Formula; Symmetry; Case; Method; Result
ordered Zr0.5Ti0.5O2; Cmmm; under biaxial strain of +1% in the (001) plane; DFT (PBE); "longest distance from Ti to its first shell of neighbours 2.010 Å; strain normal to the (001) plane -0.629 %"
ordered Hf0.25Ti0.75O2; Immm; -; DFT (r2SCAN); longest distance from Ti to its first shell of neighbours 2.031 Å
Ta2TiC3; Immm; under biaxial strain of -1% in the (010) plane; DFT (PBE); "longest distance from Ti to its first shell of neighbours 2.226 Å; strain normal to the (010) plane 0.334 %"
TiVO4; Pc; +1.5% biaxial strain in the (010) plane; DFT (PBEsol); "longest distance from Ti to its first shell of neighbours 2.176 Å; strain normal to the (010) plane -1.701 %"